DFT results

C$_8$H$_{10}$BaN$_2$O$_7$ in C2/c / r2SCAN+rVV10 / shortest O–H bond length: 0.98 angstrom / shortest C–H bond length: 1.09 angstrom / shortest C–O bond length: 1.24 angstrom / shortest C–N bond length: 1.34 angstrom / shortest Ba–O bond length: 2.76 angstrom
AgScPuS$_4$ in Imma / DFT (r2SCAN) / shortest Ag–S bond length: 2.56 angstrom / shortest Sc–S bond length: 2.59 angstrom / shortest Pu–S bond length: 2.68 angstrom
BaYCuSeS$_2$ in Cmcm / DFT (r2SCAN) / shortest Cu–S bond length: 2.32 angstrom / shortest Cu–Se bond length: 2.50 angstrom / shortest Y–S bond length: 2.77 angstrom / shortest Ba–S bond length: 3.22 angstrom
Sr$_2$MgPd$_4$Al$_3$ in P-4m2 / DFT (r2SCAN) / shortest Pd–Al bond length: 2.52 angstrom / shortest Mg–Pd bond length: 2.64 angstrom / shortest Sr–Pd bond length: 3.33 angstrom
Tl5Cd3Cl12 in P-62m / r2SCAN+rVV10 / shortest Cd–Cl bond length: 2.63 angstrom / shortest Tl–Cl bond length: 3.09 angstrom
Zr$_2$IrZn in Amm2 / DFT (r2SCAN) / shortest Ir–Zn bond length: 2.72 angstrom / shortest Zr–Ir bond length: 2.75 angstrom
Rh2FeGe in I4/mmm / DFT (r2SCAN) / shortest Rh–Fe bond length: 2.62 angstrom / shortest Rh–Ge bond length: 2.62 angstrom
BaLa$_3$Se$_4$ in P6$_3$/mmc / r2SCAN+rVV10 / shortest La–Se bond length: 3.03 angstrom / shortest Ba–Se bond length: 3.25 angstrom
Mn$_5$SnCl$_{12}$ in C2/m / r2SCAN+U+rVV10 / shortest Mn–Cl bond length: 2.54 angstrom / shortest Sn–Cl bond length: 2.81 angstrom
Sr$_2$EuCu$_2$RuO$_8$ in P4/mmm / DFT (r2SCAN) / shortest Ru–O bond length: 1.92 angstrom / shortest Cu–O bond length: 1.93 angstrom / shortest Eu–O bond length: 2.44 angstrom / shortest Sr–O bond length: 2.74 angstrom
Zn2GaAl8 in C2/m / DFT (r2SCAN) / shortest Zn–Al bond length: 2.77 angstrom / NN Al–Al separation: 2.79 angstrom / shortest Ga–Al bond length: 2.82 angstrom
Ta$_2$NiGe in P-1 / DFT (r2SCAN) / shortest Ni–Ge bond length: 2.35 angstrom / shortest Ta–Ni bond length: 2.58 angstrom
Zr$_3$FeGe$_3$ in C2/m / DFT (r2SCAN) / shortest Fe–Ge bond length: 2.34 angstrom / NN Ge–Ge separation: 2.60 angstrom / shortest Zr–Ge bond length: 2.74 angstrom
Y$_2$I$_3$ in C2/m / r2SCAN+rVV10 / shortest Y–I bond length: 3.02 angstrom
TiHSeBr in R3m / r2SCAN+rVV10 / shortest Ti–H bond length: 1.96 angstrom / shortest Ti–Se bond length: 2.57 angstrom / shortest H–Br bond length: 2.67 angstrom
Mn2Te3 in P63/mcm / DFT (r2SCAN) / shortest Mn–Te bond length: 2.82 angstrom